| Formula | System | Theory | Result |
|---|---|---|---|
| Rh(C₂H₄)₂* on Rh(111) | - | rev-vdW-DF2 | q_ads (Bader) 0.05 e; work function shift on adsorption at 1 adsorbate per 1.01 nm² -0.85 eV; highest adsorbate normal-mode frequency (harmonic approximation) 3101 1/cm |
| acetylacetone (enol) adsorbed on bare monoclinic WO3(001) | coverage 0.92 per nm², intact | r2SCAN+rVV10 | adsorbate net charge from Bader analysis 0.10 e; VL shift upon adsorption -1.51 eV |